Computed values

formula; symmetry; theory; result
CoIn2Se4; I-4, #82; r2SCAN+rVV10; "average Bader charge of Co 0.79 e; average Bader charge of In 1.11 e; average Bader charge of Se -0.75 e"
Li3Au5; Cmmm, #65; r²SCAN; "average Bader charge of Li 0.87 e; average Bader charge of Au -0.52 e"
LaCu7O12; Im-3, #204; r²SCAN; "average Bader charge of La 2.17 e; average Bader charge of Cu 1.40 e; average Bader charge of O -1.00 e"
RhPdCuSn; F-43m, #216; r²SCAN; "average Bader charge of Rh -0.55 e; average Bader charge of Pd -0.45 e; average Bader charge of Cu 0.22 e; average Bader charge of Sn 0.78 e"